First-principles data

calcium thiosilicate [Pnma, no. 62], (010) slab, terminated by a half-occupied layer of Ca, with S beneath, from the bulk band edges by HSE06 hybrid DFT -> E_vac − E_CBM 1.5 eV
InCrF6 [R-3], (11-20) surface, ending in F over F and F, from the bulk band edges by r2SCAN+U -> E_vac − E_CBM 5.6 eV
barium trisulfide [P4̄2₁m, no. 113], (001) slab, terminated by 2 S, with S beneath, from the bulk band edges by HSE06 hybrid DFT -> E_vac − E_CBM 4.0 eV
GeAs₂O₇ [P1̄, no. 2], (110) slab, terminated by a half-occupied layer of O, with As beneath, from the bulk band edges by r2SCAN meta-GGA -> E_vac − E_CBM 6.4 eV
SnS2O6F2 [P21/c], (010) surface, ending in 2 O over S, OF and OF, from the bulk band edges by HSE06 hybrid DFT -> E_vac − E_CBM 3.3 eV
chalcopyrite silver gallium sulfide, (101) slab, Ag-terminated, with S beneath, from the bulk band edges by r2SCAN meta-GGA -> E_vac − E_CBM 4.2 eV
kukharenkoite-(La) (Ba₂LaC₃O₉F), (100) slab, terminated by 2 O, with O beneath, from the bulk band edges by r2SCAN meta-GGA -> E_vac − E_CBM 1.3 eV
B2 cesium chloride, (110) slab, CsCl-terminated, with CsCl beneath, from the bulk band edges by r2SCAN+rVV10 -> E_vac − E_CBM 0.2 eV
BaSrSn [Pnma], (001) surface, ending in Ba over Sn, from the bulk band edges by r2SCAN meta-GGA -> E_vac − E_CBM 1.9 eV
half-Heusler BiNiDy, (100) slab, Ni-terminated, with DyBi beneath, from the bulk band edges by HSE06 hybrid DFT (remark: 4f levels left out) -> E_vac − E_CBM 3.4 eV
La(SO4)Cl [P21/c], (11-2) surface, ending in O over O, from the bulk band edges by HSE06 hybrid DFT -> E_vac − E_CBM 2.3 eV
CdZnSe2 [Cm], (30-1) surface, ending in Cd2Zn2Se3 over Se, from the bulk band edges by r2SCAN+rVV10 -> E_vac − E_CBM 4.6 eV
InZn₂AgTe₄ [I4̄2m, no. 121], (101) slab, terminated by a half-occupied layer of Ag, with Te beneath, from the bulk band edges by HSE06 hybrid DFT -> E_vac − E_CBM 3.9 eV
indium phosphide, (100) slab, terminated by a half-occupied layer of In, with P beneath, from the bulk band edges by HSE06 hybrid DFT -> E_vac − E_CBM 3.7 eV; vs measured: electron affinity 4.3 eV ((100) face, cleaned and annealed surface, UV photoemission)
2H-strontium nickelate, (101̄0) slab, Sr-terminated, with O beneath, from the bulk band edges by r2SCAN+U -> E_vac − E_CBM 2.9 eV
chalcopyrite beryllium silicon nitride, (101) slab, terminated by a half-occupied layer of N, with Be, N and Si beneath, from the bulk band edges by r2SCAN meta-GGA -> E_vac − E_CBM 3.9 eV
AuCuSeS₃ [P2₁/m, no. 11], (101̄) slab, Se-terminated, with 2 S beneath, from the bulk band edges by HSE06 hybrid DFT -> E_vac − E_CBM 5.0 eV
perovskite RuYO₃, (010) slab, YO-terminated, with O beneath, from the bulk band edges by r2SCAN meta-GGA -> E_vac − E_CBM 2.6 eV
ordered In₀.₇₅Al₀.₂₅Sb [P4̄3m, no. 215], (100) slab, terminated by a half-occupied layer of In, with 2 Sb beneath, from the bulk band edges by HSE06 hybrid DFT -> E_vac − E_CBM 3.8 eV
olivine-type sodium tetrachlorozincate, (010) slab, terminated by a half-occupied layer of Na, with Cl beneath, from the bulk band edges by r2SCAN meta-GGA -> E_vac − E_CBM 2.2 eV
strontium disulfide [I4/mcm, no. 140], (100) slab, S-terminated, with Sr beneath, from the bulk band edges by r2SCAN meta-GGA -> E_vac − E_CBM 2.9 eV
calcium tungstate [I4₁/a, no. 88], (001) slab, terminated by 2 O, with CaW beneath, from the bulk band edges by HSE06 hybrid DFT -> E_vac − E_CBM 3.0 eV
BaCF [C2/m], (001) surface, ending in F over Ba, from the bulk band edges by HSE06 hybrid DFT -> E_vac − E_CBM 0.9 eV
La2O2Te [I4/mmm], (101) surface, ending in half a plane of Te over O, from the bulk band edges by HSE06 hybrid DFT -> E_vac − E_CBM 2.6 eV